{"compound": "an adlayer of atomic C on Rh(111)", "system": "1.01 nm² cell", "method": "RPBE//rev-vdW-DF2", "remark": "a forced packing, past saturation", "adlayer formation energy per adsorbate at 13.9/nm², with gaseous CH4 and H2 as reference states [eV]": 3.21}